Compound, Space group, System, Theory, Result
AlInO2, I4mm, -2% uniaxial strain along [110], DFT (PBEsol), elastic strain energy 4.864 meV/atom; uniaxial tensile stress (negative in compression) -5.330 GPa
Sc2PbTiO6, R3, +3.6% biaxial strain in the (0001) plane, DFT (r2SCAN), elastic strain energy 31.72 meV/atom; mean biaxial stress (tension positive) 11.07 GPa